CaNd3ON3 [P4/mmm], temperature: 600, doping: 20; PBE (remark: 4f levels left out); conductivity mass with 10²⁰ electrons per cm³ at 600 K 0.25 mₑ; complexity factor with 10²⁰ electrons per cm³ at 600 K 1.8; conductivity mass with 10²⁰ holes per cm³ at 600 K 0.53 mₑ; complexity factor with 10²⁰ holes per cm³ at 600 K 5.2; peak power factor with holes at 600 K for 10 fs along the best axis 89.2 μW/(cm K²)
orthorhombic TcP<sub>3</sub> [Pnma, orthorhombic]; r2SCAN; formation energy -0.53 eV/atom
tetragonal Pd<sub>3</sub>AuTl<sub>2</sub>Se [I4/mmm, tetragonal]; r2SCAN+rVV10; magnetic moment 0.00 μB/atom
PrAlO3 [Pm-3m]; HSE06 (remark: 4f levels left out); calculated band gap 4.34 eV
InTe [R-3m]; PBE; magnetic moment 0.00 μB/atom
cubic Mg<sub>2</sub>RhH<sub>7</sub> [Fm-3m, cubic]; r2SCAN; formation energy -0.17 eV/atom
trigonal LiCeNi<sub>2</sub>P<sub>2</sub> [P-3m1, trigonal]; PBEsol; resistivity at 300 K 69.8 μΩ cm
monoclinic Cs<sub>2</sub>SrSiO<sub>4</sub> [P2<sub>1</sub>/m, monoclinic]; PBEsol; formation energy -2.51 eV/atom
hexagonal RbHgF<sub>3</sub> [P6<sub>3</sub>/mmc, hexagonal]; r2SCAN (remark: without LO-TO splitting); highest zone-center phonon 524 cm-1
cubic Sc<sub>2</sub>RuPd [Fm-3m, cubic]; r2SCAN; resistivity at 300 K 5.0 μΩ cm
triclinic Rb<sub>2</sub>KGe<sub>3</sub>Cl<sub>9</sub> [P-1, triclinic]; r2SCAN+rVV10; calculated band gap 3.89 eV
Pb3Pt7Se12 [Cm]; HSE06; calculated band gap 1.15 eV
LiTaOF4 [Pnma]; r2SCAN; magnetic moment 0.00 μB/atom
orthorhombic ZrMnGe [Pnma, orthorhombic]; r2SCAN; magnetic moment 0.00 μB/atom
hexagonal ordered K<sub>0.5</sub>Na<sub>0.5</sub> [P6<sub>3</sub>/mmc, hexagonal]; r2SCAN; magnetic moment 0.00 μB/atom
cubic TiNb<sub>2</sub>Re [Fm-3m, cubic]; r2SCAN, from the Fermi surface; mean plasma frequency 7.32 eV